Calculated properties

Crystal, Symmetry, Functional, Lowest Γ-point phonon frequency excluding acoustic modes (imaginary reported as negative) [cm⁻¹]
Li2PdAl, "F-43m, No. 216", PBE, 193.2